Relaxed structures from a DFT study of these cases:
- solid Cr(C6H7N)(CO)3 (C6H7N has SMILES Nc1ccccc1); molecular crystal
- gaseous Cr(C6H7N)(CO)3 (C6H7N has SMILES Nc1ccccc1)

They can include metastable forms, forms that only their symmetry keeps from distorting, and reference structures, such as a clean host or a free molecule. Many lattices were held, and may come from another functional.

The crystal (Cr(C6H7N)(CO)3), relaxed in rev-vdW-DF2 with the lattice free:
{"group": "P-1", "cell": {"a": 7.053, "b": 7.364, "c": 9.215, "alpha": 85.45, "beta": 86.03, "gamma": 69.85}, "sites": [["C", "2i", 0.0591, 0.0413, 0.7236], ["C", "2i", 0.1525, 0.7077, 0.6091], ["C", "2i", 0.1762, 0.7183, 0.8689], ["C", "2i", 0.2222, 0.3486, 0.2202], ["C", "2i", 0.2317, 0.2517, 0.092], ["C", "2i", 0.2648, 0.2364, 0.3537], ["C", "2i", 0.2947, 0.0472, 0.0949], ["C", "2i", 0.3272, 0.0321, 0.3579], ["C", "2i", 0.361, 0.9325, 0.2263], ["Cr", "2i", 0.0266, 0.1669, 0.2514], ["H", "2i", 0.1696, 0.5064, 0.2185], ["H", "2i", 0.189, 0.3339, 0.9883], ["H", "2i", 0.2448, 0.3083, 0.4556], ["H", "2i", 0.2991, 0.976, 0.9949], ["H", "2i", 0.356, 0.9485, 0.4621], ["H", "2i", 0.4416, 0.6681, 0.1366], ["H", "2i", 0.4611, 0.6583, 0.3243], ["N", "2i", 0.4433, 0.7376, 0.2274], ["O", "2i", 0.1147, 0.1755, 0.7111], ["O", "2i", 0.2766, 0.6172, 0.5248], ["O", "2i", 0.3151, 0.6399, 0.9433]]}

A free molecule (9 C, 1 Cr, 7 H, 1 N and 3 O atoms), relaxed in rev-vdW-DF2:
21
pbc="F F F"
H -2.284 -1.68 -1.494
H -0.857 -2.566 -1.718
H 1.556 2.551 -0.176
H -0.955 2.644 -0.174
H 2.689 0.382 -0.747
H -2.3 0.665 -0.869
H 1.354 -1.603 -1.444
O -1.228 -2.41 1.704
O -0.966 1.614 3.1
O 2.516 -0.548 2.553
C -0.672 -1.431 1.376
C -0.526 1.009 2.198
C 1.599 -0.31 1.864
N -1.303 -1.654 -1.758
C 0.971 1.691 -0.499
C -0.442 1.737 -0.495
C 1.604 0.467 -0.817
C -1.211 0.614 -0.886
C 0.85 -0.665 -1.21
C -0.568 -0.587 -1.297
Cr 0.173 0.079 0.787
